Calculated properties

Compound & Symmetry & Case & Theory & Result \\
\hline
hexagonal Pd6Ge2S(11-21) surface & P-62m, #189 & - & DFT-r2SCAN & adsorption energy of H by r2SCAN -0.31 eV \\
hexagonal PtIn(10-10) surface & P6_3/mmc, #194 & - & DFT-r2SCAN & adsorption energy of H by r2SCAN -0.40 eV; adsorption energy of S by r2SCAN -0.09 eV; adsorption energy of H less that of S by r2SCAN -0.31 eV \\
orthorhombic MgHf3Zn2Al18(001) surface & Pmm2, #25 & - & DFT-r2SCAN & adsorption energy of H by r2SCAN 0.05 eV; adsorption energy of N by r2SCAN -1.63 eV; adsorption energy of H less that of N by r2SCAN 1.68 eV \\
NiB & I41/amd & (112) surface, slab: large & DFT-r2SCAN & adsorption energy of H by r2SCAN -0.31 eV; adsorption energy of N by r2SCAN -0.74 eV; adsorption energy of H less that of N by r2SCAN 0.42 eV \\
CuPd7S8 & Pm & (10-1) surface & DFT-r2SCAN & adsorption energy of H by r2SCAN -0.25 eV \\
TaMoBC & Cmcm & (010) surface & DFT-r2SCAN & adsorption energy of H by r2SCAN -0.24 eV; adsorption energy of CH3 by r2SCAN 0.38 eV; adsorption energy of H less that of CH3 by r2SCAN -0.62 eV \\
hexagonal WPt3(0001) surface & P-6m2, #187 & slab: large & DFT-r2SCAN & adsorption energy of H by r2SCAN -0.55 eV; adsorption energy of OH by r2SCAN 0.49 eV; adsorption energy of H less that of OH by r2SCAN -1.04 eV \\
Mn3FeCo4Sb2 & I4/mmm & (001) surface, slab: large & DFT-r2SCAN & adsorption energy of H by r2SCAN 0.50 eV; adsorption energy of CO by r2SCAN -0.65 eV; adsorption energy of H less that of CO by r2SCAN 1.16 eV \\
cubic CoAsTe(100) surface & P2_13, #198 & slab: large & DFT-r2SCAN & adsorption energy of H by r2SCAN -0.16 eV; adsorption energy of CO by r2SCAN -1.70 eV; adsorption energy of H less that of CO by r2SCAN 1.54 eV \\
kotulskite (PdTe) & - & (10-10) face, slab: large & DFT-r2SCAN & adsorption energy of H by r2SCAN 0.09 eV; adsorption energy of CO by r2SCAN -0.73 eV; adsorption energy of H less that of CO by r2SCAN 0.82 eV \\
orthorhombic CaCu2Ga5(103) surface & Immm, #71 & - & DFT-r2SCAN & adsorption energy of H by r2SCAN 0.00 eV; adsorption energy of CO by r2SCAN -1.00 eV; adsorption energy of H less that of CO by r2SCAN 1.00 eV \\
orthorhombic Zr4Ge3Si4P(001) surface & Amm2, #38 & slab: large & DFT-r2SCAN & adsorption energy of H by r2SCAN -0.63 eV; adsorption energy of S by r2SCAN -1.35 eV; adsorption energy of H less that of S by r2SCAN 0.72 eV \\
monoclinic Fe3Te4(001) surface & C2/m, #12 & - & DFT-r2SCAN & adsorption energy of H by r2SCAN 0.65 eV \\
tetragonal KSr5Ni8Zn4Ge7As5(001) surface & P4mm, #99 & slab: large & DFT-r2SCAN & adsorption energy of H by r2SCAN -0.30 eV; adsorption energy of CO by r2SCAN -0.36 eV; adsorption energy of H less that of CO by r2SCAN 0.06 eV \\
TiNbWBi & P4/nmm & (001) surface, slab: large & DFT-r2SCAN & adsorption energy of H by r2SCAN 0.75 eV \\
cubic NiInSb(111) surface & F-43m, #216 & slab: large & DFT-r2SCAN & adsorption energy of H by r2SCAN -0.01 eV; adsorption energy of CO by r2SCAN -0.99 eV; adsorption energy of H less that of CO by r2SCAN 0.98 eV \\